Formula	Space group	System	Functional	Remark	Result
Hf-Zr-Rh compound HfZr₂Rh₃	Immm	-	r2SCAN+SOC	doubtful: it includes the strain energy of another functional's geometry	formation energy from the elements -0.9 eV/atom
Rh-Co-Ni-Al compound RhCoNi₄Al₆	Pmm2	neutral antisite cobalt on the aluminum sublattice (next to 6 Al, 2 Co, 4 Ni and 2 Rh), supercell of 24 atoms	HSE06	doubtful	net spin magnetisation per cell 7.121 μ_B
CaRh2Si2	I4/mmm	(100) surface, 4.0 Å film	PBEsol+DMFT	-	largest paramagnetic-state d-shell local moment at long times 0.041 μ_B; maximum instantaneous local moment of a d shell 1.092 μ_B; QP mass enhancement 1.050
Sr-Rh-Sn compound SrRh₂Sn₂	I4/mmm	(100)-oriented surface, film 6.6 angstroms in thickness	r2SCAN	-	electron work function 3.8 eV
Yb-Co-In compound YbCoIn₅	P4/mmm	neutral cobalt self-interstitial, supercell of 28 atoms	PBEsol	doubtful	net spin magnetisation per cell 0.856 μ_B
cesium potassium osmium oxide CsK₂OsO₄	I4̄m2	(100)-oriented surface, film 9.6 angstroms in thickness	PBEsol	-	surface energy σ 0.4 J/m^2
hafnium nickel silicide HfNi₂Si₂	I4/mmm	iron atom occupying a silicon lattice site, 1/10 substitution	r2SCAN	-	density of states N(E) averaged over approximately EF ± 0.4 eV 0.588 states/eV per atom; spin polarization P close to the Fermi level -6.71 %; net spin magnetisation per cell 3.602 μ_B; max. atomic spin moment ms 2.813 μ_B
Sr₂CaPt₆PdB₂	P1̄	neutral vacant strontium site, pure-element reservoirs, 36-atom supercell	HSE06	doubtful: it includes the strain energy of another functional's geometry	formation energy E_f 2.2 eV